DFT results

bare Mo(110), ordered monolayer of the carboxylic acid C19H38O2 (R-COOH → RCOO* + ½ H2, R = octadecyl), 3.58 molecules per nm², 1 per cell | rev-vdW-DF2 (remark: not checked against measurements) | work function of the unfunctionalized surface 4.82 eV
shorted capacitor of wurtzite Al0.67Sc0.33N (0001) on Pt(111) and under Al(111), 8 cation planes thick, ordered alloy with zigzag chains of the rarer cation, fcc Pt and fcc Al strained to fit the film, abrupt single-domain model, polarized away from the top interface | r2SCAN+rVV10 (remark: not checked against measurements; an electrode reconstructed) | out-of-plane electric field in the film (negative when opposite to the polarization) 6.8 MV/cm